Simulation summary

With PBEsol, we obtain for the band of the symmetric C-H stretch of CH3 bonded to Si (3 modes per cell) at the reacting site after the step Si-H* + SiMe3(NMe2) → Si-SiMe3* + HNMe2 on hydrogen-terminated silicon (111) with one hydrogen atom on every surface atom (in-plane cell area of 1.2 nm²) (remark: the product may have lower forms) a harmonic wavenumber (intensity-weighted mean) of 2941 cm-1.